Simulation summary

Task: estimate the TM result for a (100)-oriented tetragonal Li₂BaAs₂ surface (I4/mmm) (11.2 Å film) (remark: doubtful: it includes the strain energy of another functional's geometry).
Answer: surface energy 1.0 J/m2

Q: What does vdW-DF-C09 give for a (110)-oriented tetragonal Ta₂MoCo surface (P4/mmm) (4.5 Å film) (remark: doubtful: it includes the strain energy of another functional's geometry)?
A: The surface energy is 3.0 J/m2.